- reaction 13/2 [AlH(CH3)2]2(g) + [NiCl2]2(g) → Ni2Al3(s) + 6 Al(CH3)3(g) + 4 Al(CH3)2Cl(g) + 13/2 H2(g): r2SCAN+rVV10//rev-vdW-DF2 (remark: this method missed its lab check, putting depositions too far uphill) electronic energy of reaction -4.32 eV, thermodynamic driving force as ΔG of reaction at 200 °C, each gas at 1 bar -10.59 eV, thermodynamic driving force as ΔG of reaction at 300 °C, each gas at 1 bar -11.78 eV, thermodynamic driving force as ΔG of reaction at 400 °C, each gas at 1 bar -12.98 eV
- the reaction Cu(acac)2(g) + chd(g) → Cu(s) + Hacac(g) + C6H6(g) + CH3C(CH2)OH(g) + CH2CO(g), Hacac: acetylacetone (enol), acac: acetylacetonate, chd: 1,3-cyclohexadiene: optB88-vdW//rev-vdW-DF2 (remark: this method missed its lab check, putting depositions too far uphill) electronic energy of reaction 0.57 eV, thermodynamic driving force as ΔG of reaction at 200 °C, each gas at 1 bar -1.14 eV, thermodynamic driving force as ΔG of reaction at 300 °C, each gas at 1 bar -1.45 eV, thermodynamic driving force as ΔG of reaction at 400 °C, each gas at 1 bar -1.77 eV